## wurtzite AlN, nearest-neighbor Hf(Al)–Ge(Al) pair, charge +1, spin 1/2, about C1 symmetry, nucleus: Al with 4 N at 1.88 to 1.89 Å, 3.16 Å from the atom with the most spin
HSE06 results
remark: this charge is never the stable one
quadrupole coupling eQVzz/h of ²⁷Al: 2.02 MHz
field-gradient asymmetry η: 0.59
net spin on the atom (in its Voronoi cell): 0.012 electrons
net s spin on the atom (in its PAW sphere): 0.003 electrons
net p spin on the atom (in its PAW sphere): 0.004 electrons
net d spin on the atom (in its PAW sphere): 0.001 electrons